| Compound | Case | Method | A_iso(¹³C) [MHz] | Dipolar ¹³C hyperfine coupling constant T (A∥ = a_iso + 2T) [MHz] | net spin within the atom's Voronoi cell [electrons] |
|---|---|---|---|---|---|
| 3C-SiC | Va_C–Va_Si, 3C polytype, charge 0, spin 1, about C3v symmetry, nucleus: C with 4 Si at 1.88 to 1.91 Å, 2.98 Å from the atom with the most spin, mean of 3 alike | DD-PBE0 on HSE06 geometries | 5.24 | 1.43 | 0.025 |